DFT results

B4NP2As [P3m1]
functional: DFT-r2SCAN
mass density: 3.740 g/cm3
average distance from each atom to its closest neighbor: 1.847 Å
unit-cell edge length a: 3.110 Å
unit-cell parameter c: 10.29 Å
mean distance between the B site and its first-shell neighbors: 1.909 Å